DFT results

Pm-3m TmMg(100) deposited on Fm-3m LuS(100) | r²SCAN+rVV10 | work of separation: 2.33 J/m² | shortest distance across: 2.65 Å | contact potential: 0.751 eV